DFT results

AgAuZn2 (P4/mmm, no. 123) | r2SCAN | ε2^inter(0.5 eV) 54 | ε2^inter(0.75 eV) 17 | ε2^inter(1 eV) 6.1 | ε2^inter(1.25 eV) 3.4 | ε2^inter(1.5 eV) 4.3 | ε2^inter(2 eV) 12